Calculations on La3PdPt2Pb3 (space group P-62m) with DFT (r2SCAN) yield a n(La 5d) per atom summed over filled states of 2.1, a normalized first moment of the occupied La 5d projected density of states about EF of -2.61 eV, a n(La 4f) per atom summed over filled states of 0.2, a normalized first moment of the occupied La 4f projected density of states about EF of -2.01 eV, a n(Pd 4d) per atom summed over filled states of 9.3 and a normalized first moment of the occupied Pd 4d projected density of states about EF of -3.33 eV.
With DFT (r2SCAN), we obtain for intermetallic Sc3Pt2Au3 (space group P-62m) an intraband plasma frequency of 3.81 eV, a root mean square (RMS) electron velocity on the Fermi surface of 3.53 ×10⁵ m/s, a product of electrical resistivity ρ and carrier mean free path λ of 15.0 ×10⁻¹⁶ Ω m², a smallest intraband plasma frequency of 3.33 eV, a largest intraband plasma frequency of 4.64 eV and a product of resistivity and electron mean free path along the most favourable axis of 12.6 ×10⁻¹⁶ Ω m².
With r2SCAN shifted to the HSE06 gap with spin–orbit coupling, we obtain for TlPaOS2 (space group P4/mmm) a long-wavelength refractive index of 2.67, an ε∞ of 7.14, an index of refraction at 589 nm of 3.17, a long-wavelength refractive-index anisotropy of 0.327, a birefringence value (Δn) at λ = 589 nm of 0.740 and a photon energy at which the direct absorption coefficient reaches 1 μm⁻¹ of 2.06 eV.
Calculations on RbGeBr2Cl (space group P4/mmm) with r2SCAN+rVV10 yield a valence-band hole effective mass within the ab plane of 0.044 m_0 and an effective hole mass along the crystallographic c axis of 0.091 m_0.
With r2SCAN+rVV10, we obtain for C8H8Cl2N2 (space group P2_1/c) a H–N nearest-neighbor distance of 1.04 Å, a C–H nearest-neighbor distance of 1.08 Å, a C–N nearest-neighbor distance of 1.33 Å, a C–Cl nearest-neighbor distance of 1.81 Å and a H–Cl nearest-neighbor distance of 2.00 Å.
With r2SCAN+rVV10, we obtain for CsNiS (cesium nickel sulfide) (space group C2/m) an absorption cross section per unit volume of a small sphere in water from 400 to 700 nm of 11 μm²/μm³ and an absorption cross section per unit volume of a small sphere in water from 700 to 1350 nm of 11 μm²/μm³.
With DFT (r2SCAN), we obtain for La2Zn5Si3 (lanthanum zinc silicide) (space group P-4m2) an optical dielectric constant (real part, 633 nm) of -8.0 and an Im(ε) at 633 nm of 29.
With DFT (r2SCAN), we obtain for intermetallic Ta5Mo4 (space group I4/mmm) a Fermi-level density of states g(EF) in the presence of SOC of 0.64 per eV per atom.
With DFT (r2SCAN), we obtain for NiTiS2 (nickel titanium sulfide) (space group Pnma) an elastic modulus c11 of 173 GPa, an elastic modulus c12 of 65.4 GPa, an elastic modulus c13 of 58.3 GPa, an elastic modulus c22 of 195 GPa, an elastic modulus c23 of 78.3 GPa and an elastic modulus c33 of 211 GPa.
Calculations on intermetallic NbPtGa (space group P-6m2) with DFT (r2SCAN) yield a Nb 4d contribution to N(EF) in states per eV per Nb atom of 0.79, a Pt 5d contribution to N(EF) in states per eV per Pt atom of 0.42, a Ga 4s contribution to N(EF) in states per eV per Ga atom of 0.062 and a Ga 4p contribution to N(EF) in states per eV per Ga atom of 0.23.
Calculations on LiYb(CO3)2 (space group C2/c) with DFT (r2SCAN) yield an EFG Vzz (Li) of -0.158 ×10²¹ V/m², an asymmetry parameter of the electric field gradient at Li of 0.39, a Li NQCC (absolute value) of 0.153 MHz, a position of the highest-frequency peak in the lithium NQR spectrum of 0.078 MHz, an EFG Vzz (C) of 3.05 ×10²¹ V/m² and an asymmetry parameter of the electric field gradient at C of 0.07.
With r2SCAN+rVV10, we obtain for RbTmHgTe3 (rubidium thulium mercury telluride) (space group Cmcm) an energy offset between the first and second valence bands of 0.11 eV.
With r2SCAN+U+rVV10 shifted to the HSE06 gap, we obtain for TlCrCl3 (thallium chromium chloride) (space group Pnma) an index of refraction for a-polarized light (589 nm) of 2.01, an index of refraction for b-polarized light (589 nm) of 2.04 and a refractive index along the c axis at 589 nm of 2.04.
With DFT (r2SCAN), we obtain for CaAlAtO6 (space group P-31c) an EFG Vzz (Ca) of -1.21 ×10²¹ V/m², an asymmetry parameter of the electric field gradient at Ca of 0.00, a Ca NQCC (absolute value) of 1.19 MHz, a position of the highest-frequency peak in the calcium NQR spectrum of 0.256 MHz, an EFG Vzz (Al) of 0.31 ×10²¹ V/m² and an asymmetry parameter of the electric field gradient at Al of 0.00.
With DFT (r2SCAN), we obtain for BaCu2AlS4 (barium copper aluminum sulfide) (space group I222) a mean atomic volume of 22 A^3/atom.
With DFT (r2SCAN), we obtain for Sr2AlSi2 (strontium aluminum silicide) (space group C2/m) an unscreened plasma energy of the conduction electrons of 2.36 eV, a minimum principal-axis bare plasma energy ħω_p,min of 1.67 eV, an energy of the lowest-lying plasmon of 12.61 eV, a solar absorptance αs (opaque) of 57 %, a daylight transmission at 10 nm thickness of 34 % and an energy width ΔE of the hyperbolic window of 0.00 eV.
Calculations on Fr2MgSe2 (francium magnesium selenide) (space group Ibam) with r2SCAN+rVV10 yield a mean Bader charge on francium atoms of 0.77 e, a mean Bader charge on magnesium atoms of 1.63 e and a mean Bader charge on selenium atoms of -1.59 e.
Calculations on Hf3Ru3SiP2 (space group P-62m) with DFT (r2SCAN) yield an interband contribution to ε2 at 3 eV of 19 and an interband contribution to ε2 at 5 eV of 11.
Calculations on Y2Mn2GeSiC (space group Cm) with DFT (r2SCAN) yield a formation energy per atom of -0.7 eV/atom.
Calculations on Ta5Ru6Sn (space group P2/m) with DFT (r2SCAN) yield an interband contribution to ε2 at 0.5 eV of 37, an interband contribution to ε2 at 0.75 eV of 23, an interband contribution to ε2 at 1 eV of 24, an interband contribution to ε2 at 1.25 eV of 28, an interband contribution to ε2 at 1.5 eV of 30 and an interband contribution to ε2 at 2 eV of 28.
Calculations on bismuth selenide (Bi2Se3) (space group C2/m) with r2SCAN+rVV10 yield an energy offset between the first and second valence bands of 0.23 eV.
Calculations on intermetallic VRh4Pt (space group Cmmm) with DFT (r2SCAN) (remark: metallic, and in good metals electrons carry most of the heat) yield a B/G ratio of 1.81, a speed of sound (longitudinal) of 6.03 km s⁻¹, a transverse speed of sound of 3.40 km s⁻¹, a Debye velocity of 3.78 km s⁻¹, a TD of 469 K and a minimum lattice contribution to the thermal conductivity of 1.2 W/(m·K).
With DFT (r2SCAN), we obtain for intermetallic Co12Pt17 (space group I-43m) a n(Co 3d) per atom summed over filled states of 7.6, a normalized first moment of the occupied Co 3d projected density of states about EF of -3.25 eV, a n(Pt 5d) per atom summed over filled states of 9.0 and a normalized first moment of the occupied Pt 5d projected density of states about EF of -3.64 eV.
Calculations on C26H30O19 (space group C2) with r2SCAN+rVV10 shifted to the HSE06 gap yield a photon energy at which the direct absorption coefficient reaches 1 μm⁻¹ of 3.76 eV, a calculated blueshift of the absorption onset from the bandgap of 0.04 eV, a photon energy at which the direct absorption coefficient reaches 10 μm⁻¹ of 3.76 eV, a direct contribution to the absorption coefficient at 589 nm of 0.00 per μm and an ideal solar cell efficiency for a 0.5 μm thick absorber with direct absorption only of 0.4 %.